alpha-cristobalite SiO2 (101) surface, single silanol coverage 4.9 /nm², reaction O-Ni(C5H5)* + H2O → O-Ni(OH)* + CpH (co-reactant's ligand exchange; following O-H* + NiCp2 → O-Ni(C5H5)* + CpH; the grafted Ni is bonded to one O of the surface), 1.63 nm² cell by RPBE//r2SCAN+rVV10 (remark: not checked against measurements) -> adsorption energy prior to reaction, negative for binding -0.21 eV, reaction energy with both reactants and products at infinite separation 0.73 eV, reaction energy ΔE, separated reactants → adsorbed products (before desorption) 0.84 eV, desorption energy of the volatile product -0.11 eV
hydrogen-passivated (2×1) reconstruction of the germanium (001) surface, outside the reaction site, reaction Sb(CH3)3(g) → Sb(CH3)2* + CH3* (dissociative adsorption) at the two atoms of one dimer (bare Ge and bare Ge), 2.56 nm² cell by rev-vdW-DF2//r2SCAN+rVV10 (remark: not checked against measurements) -> adsorption energy prior to reaction, negative for binding -1.21 eV, E(product, best site found) − E(separated reactants) -1.98 eV